We ran r2SCAN on trigonal AgHfMgB3 (#164) and found that its density is 7.89 g/cm³, its energy above competing phases is 50 meV/atom, its cohesive energy is 5.50 eV/atom and its states at Fermi level is 0.14 per eV per atom. When hexagonal Ta3B8 (#191) is calculated with r2SCAN, the density is 9.92 g/cm³, the energy above competing phases is 75 meV/atom, the cohesive energy is 7.26 eV/atom and the states at Fermi level is 0.23 per eV per atom. When LiNbN2 (Pnma) is calculated with r2SCAN, the density is 4.50 g/cm³ and the cohesive energy is 5.54 eV/atom. When orthorhombic Mg4Cs9P4 (#65) is calculated with r2SCAN, the density is 2.19 g/cm³ and the cohesive energy is 2.08 eV/atom. We ran r2SCAN on trigonal Ga8Au5K (#164) and found that its density is 8.79 g/cm³, its energy above competing phases is 50 meV/atom, its cohesive energy is 3.13 eV/atom and its states at Fermi level is 0.26 per eV per atom. When SiAs (R3m) is calculated with r2SCAN+rVV10, the density is 3.75 g/cm³ and the cohesive energy is 4.04 eV/atom. As measured, SiAs (C2/m) has a density of 3.76 g/cm³. We ran r2SCAN+U on tetragonal VNbBa2O6 (#139) and found that its density is 6.43 g/cm³ and its energy above competing phases is -8 meV/atom. We ran r2SCAN+rVV10 on hexagonal BeBaSi (#187) and found that its density is 4.03 g/cm³, its cohesive energy is 3.90 eV/atom and its states at Fermi level is 0.211 per eV per atom. We ran r2SCAN+rVV10 on Mg3ZnO4 (Pm-3m) and found that its density is 4.49 g/cm³, its energy above competing phases is 17 meV/atom and its cohesive energy is 4.98 eV/atom. When cubic Ni20Mg2GeB6 (#225) is calculated with r2SCAN, the density is 7.91 g/cm³, the energy above competing phases is 6 meV/atom, the cohesive energy is 5.02 eV/atom and the states at Fermi level is 0.42 per eV per atom. When tetragonal Ag2Dy2Ba3O5Te2 (#139) is calculated with r2SCAN+rVV10, the density is 7.28 g/cm³ and the energy above competing phases is 27 meV/atom. We ran r2SCAN on trigonal PbGe3O8 (#164) and found that its density is 7.06 g/cm³ and its cohesive energy is 4.63 eV/atom. When Cu3GaS4 (Pmn21) is calculated with r2SCAN, the density is 4.49 g/cm³, the energy above competing phases is 14 meV/atom, the cohesive energy is 3.79 eV/atom and the states at Fermi level is 0.67 per eV per atom. We ran r2SCAN+rVV10 on NaYO2 (R-3m) and found that its density is 4.39 g/cm³ and its cohesive energy is 5.88 eV/atom. When VH2 (I4/mmm) is calculated with r2SCAN, the density is 4.44 g/cm³, the energy above competing phases is -97 meV/atom, the cohesive energy is 3.39 eV/atom and the states at Fermi level is 0.41 per eV per atom. Experimentally, VH2 (Fm-3m) has a density of 4.55 g/cm³ and a cohesive energy of 3.42 eV per atom. We ran r2SCAN+rVV10 on tetragonal PaGeTe (#139) and found that its density is 9.64 g/cm³, its energy above competing phases is -80 meV/atom, its cohesive energy is 5.33 eV/atom and its states at Fermi level is 0.86 per eV per atom. We ran r2SCAN on trigonal LiNaB2C2 (#164) and found that its density is 2.46 g/cm³, its energy above competing phases is 16 meV/atom and its cohesive energy is 5.32 eV/atom. We ran r2SCAN+rVV10 on orthorhombic Al3Si10P3 (#25) and found that its density is 2.33 g/cm³, its energy above competing phases is 48 meV/atom and its cohesive energy is 4.60 eV/atom. When CsCl-type CoHf is calculated with PBEsol, the density is 13.05 g/cm³, the energy above competing phases is 39 meV/atom and the states at Fermi level is 1.18 per eV per atom. We ran r2SCAN on cubic Bi2Cu3La3Sb2 (#199) and found that its density is 8.46 g/cm³ and its cohesive energy is 4.17 eV/atom. When monoclinic CuCsO2F4 (#12) is calculated with r2SCAN+rVV10, the density is 3.60 g/cm³, the energy above competing phases is 548 meV/atom and the cohesive energy is 2.92 eV/atom. When tetragonal Cu3Ta (#123) is calculated with r2SCAN, the density is 11.76 g/cm³, the energy above competing phases is 90 meV/atom, the cohesive energy is 4.82 eV/atom and the states at Fermi level is 0.64 per eV per atom. We ran r2SCAN on orthorhombic Zn2TeO5 (#63) and found that its density is 5.70 g/cm³, its energy above competing phases is 46 meV/atom and its cohesive energy is 3.77 eV/atom. When monoclinic YTb5N4 (#8) is calculated with r2SCAN, the density is 8.44 g/cm³, the energy above competing phases is 45 meV/atom and the states at Fermi level is 0.39 per eV per atom. When monoclinic ErLi2NaO3 (#14) is calculated with r2SCAN, the density is 5.51 g/cm³ and the energy above competing phases is 15 meV/atom. We ran r2SCAN+rVV10 on AgInGeSe4 (I-4) and found that its density is 5.59 g/cm³, its energy above competing phases is -16 meV/atom and its cohesive energy is 3.39 eV/atom. We ran r2SCAN on tetragonal Al4GaCuW2 (#132) and found that its density is 8.82 g/cm³, its energy above competing phases is 30 meV/atom, its cohesive energy is 4.78 eV/atom and its states at Fermi level is 0.14 per eV per atom. When orthorhombic NiLa3O (#62) is calculated with r2SCAN, the density is 6.95 g/cm³, the energy above competing phases is 11 meV/atom, the cohesive energy is 5.21 eV/atom and the states at Fermi level is 0.63 per eV per atom. When orthorhombic Ca3P2F4 (#20) is calculated with r2SCAN, the density is 2.83 g/cm³ and the cohesive energy is 4.93 eV/atom. We ran r2SCAN on orthorhombic silicon diarsenide and found that its density is 3.98 g/cm³, its energy above competing phases is -30 meV/atom and its cohesive energy is 3.58 eV/atom. When it is measured, the density is 4.3 g/cm³. When tetragonal OsRbO4 (#88) is calculated with r2SCAN, the density is 4.97 g/cm³, the energy above competing phases is -14 meV/atom and the cohesive energy is 4.77 eV/atom. When triclinic Ni9Sr (#2) is calculated with r2SCAN, the density is 6.97 g/cm³, the energy above competing phases is 47 meV/atom, the cohesive energy is 4.33 eV/atom and the states at Fermi level is 0.96 per eV per atom.